Computed values

[r2SCAN with HSE06 band edges] ordered CuGa₀.₅Al₀.₅SeS in No. 5, S monovacancy (V_{S}): no. of unpaired electrons for defect charge +2 = 0.00, no. of unpaired electrons for defect charge 0 = 0.00, no. of unpaired electrons for defect charge -1 = 1, no. of unpaired electrons for defect charge -2 = 0.00